When LaBiO2I2 (space group P4mm) is calculated with HSE06+D3(BJ), the calculated band-gap energy is 2.5 eV. We ran r2SCAN meta-GGA on Ta2CrFe (space group Fm-3m) (+3% biaxial strain in (001), no Poisson relaxation) and found that its frequency of the lowest Γ-point optical mode (negative values denote imaginary frequencies) is 149.9 cm⁻¹.